Q: What does PBEsol with a finer k-mesh on r²SCAN+rVV10 geometries give for a metal-ferroelectric-metal stack of (111)-oriented Pca2_1 Hf0.5Zr0.5O2 and Rh(111) electrodes at zero bias (6 cation planes thick, ordered alloy, fcc Rh strained to fit the film, abrupt single-domain model, polarization counted from cubic fluorite, with 1/2 O removed for each outermost cation at its top interface, polarized toward the top interface) (remark: not checked against measurements; includes any change in the interface's reconstruction)?
A: The relative formation energy ΔEf (stoichiometric interface as zero, O2 reservoir at 0 K, uncorrected) is 3.05 eV per O removed.